The (110) surface of FeAl in Pm-3m (8.2 Å film) was studied in GGA-PBE, where its vacuum work function equals 4.57 eV.

Within r²SCAN+SOC, a (100)-oriented surface of Ru-Pb compound RuPb2 in P4_2/mnm (13.5 Å film) is found to have a vacuum work function of 3.91 eV.

Within GGA-PBE, a (010)-oriented surface of scandium cobalt carbide (Sc3CoC4) in Immm (10.7 Å film) is found to have a vacuum work function of 3.87 eV.

Within GGA-PBEsol, a (100) surface slab of molybdenum(IV) oxide (about 9 Å thick, with S for the outermost O) is found to have a vacuum work function of 5.35 eV.

Within GGA-PBE, a (100)-oriented surface of Au-Bi compound Au3Bi in Pmmn (4.6 Å film) is found to have a vacuum work function of 5.06 eV.

A (100)-oriented surface of Ni-Cu compound Ni2Cu5 in C2/m (8.2 Å film) was studied in LDA, where its vacuum work function equals 4.92 eV.

a (110)-oriented B2 IrAl surface (12.7 Å film) was studied in GGA-PBEsol, where its vacuum work function equals 5.08 eV.

In the lab, Co (fcc, Fm-3m) shows a work function of 5 eV. The (001) surface of Co in Fm-3m (8.7 Å film) was studied in RPBE, where its vacuum work function equals 3.71 eV.

The (110) surface of B2 ScCu in Pm-3m (18.5 Å film) was studied in optB86b-vdW, where its vacuum work function equals 3.73 eV.

Experiment gives Re (hexagonal close-packed, P63/mmc) a work function of 4.8 eV (Richardson value, thermionic emission). a (10-11)-oriented rhenium surface in P6_3/mmc (8.7 Å film) was studied in GGA-PBE, where its vacuum work function equals 4.81 eV.

Within GGA-PBE, a (10-11)-oriented surface of strontium aluminum silicide (SrAl2Si2) in P-3m1 (13.1 Å film) is found to have a vacuum work function of 4.12 eV.

Within r²SCAN, a (100)-oriented barium monosilicide surface in Cmcm (4.9 Å film) is found to have a vacuum work function of 2.35 eV.

a (110)-oriented TiSiGe surface in F222 (6.4 Å film) was studied in vdW-DF-cx, where its vacuum work function equals 4.58 eV.

A (10-10)-oriented surface of molybdenum chromium carbide (MoCrC2) in P-3m1 (9.7 Å film) was studied in GGA-PBE (remark: doubtful), where its vacuum work function equals 4.48 eV.

Within PBE+D4, a freestanding sheet of Bi2Te3-type indium sesquitelluride in R-3m (1 layer) is found to have a vacuum work function of 5.31 eV.

Within r²SCAN+D4, a (111)-oriented surface of Au-Cu compound Au3Cu in Pm-3m (11.5 Å film) is found to have a vacuum work function of 5.12 eV.